{"formula": "gaseous C6F12O", "case": "name: perfluoro(2-methyl-3-pentanone)", "xc": "ωB97M-V//ωB97X-D3(BJ)", "C 2p character of the added electron's orbital in the geometry-optimised anion [%]": 49, "O 2p character of the added electron's orbital in the geometry-optimised anion [%]": 35, "F 2p character of the added electron's orbital in the geometry-optimised anion [%]": 7, "fraction of the relaxed anion's excess-electron orbital outside the occupied free-atom shells [%]": 5, "excess-electron orbital RMS radius (optimised anion) [Å]": 1.6}
{"formula": "gaseous Ir(acac)(chd)", "case": "name: (acetylacetonato)(1,3-cyclohexadiene)iridium", "xc": "ωB97M-V//ωB97X-D3(BJ)", "C 2p character of the added electron's orbital in the geometry-optimised anion [%]": 61, "O 2p character of the added electron's orbital in the geometry-optimised anion [%]": 23, "H 1s character of the added electron's orbital in the geometry-optimised anion [%]": 9, "fraction of the relaxed anion's excess-electron orbital outside the occupied free-atom shells [%]": 5, "excess-electron orbital RMS radius (optimised anion) [Å]": 2.2}
{"formula": "gaseous c-C5F8", "case": "name: octafluorocyclopentene", "xc": "ωB97M-V//ωB97X-D3(BJ)", "C 2p character of the added electron's orbital in the geometry-optimised anion [%]": 68, "F 2p character of the added electron's orbital in the geometry-optimised anion [%]": 15, "C 2s character of the added electron's orbital in the geometry-optimised anion [%]": 10, "fraction of the relaxed anion's excess-electron orbital outside the occupied free-atom shells [%]": 7, "excess-electron orbital RMS radius (optimised anion) [Å]": 1.7}
{"formula": "gaseous Ir(thd)(CO)2", "case": "name: dicarbonyl(2,2,6,6-tetramethyl-3,5-heptanedionato)iridium", "xc": "ωB97M-V//ωB97X-D3(BJ)", "C 2p character of the added electron's orbital in the geometry-optimised anion [%]": 70, "O 2p character of the added electron's orbital in the geometry-optimised anion [%]": 22, "excess-electron orbital RMS radius (optimised anion) [Å]": 2.1}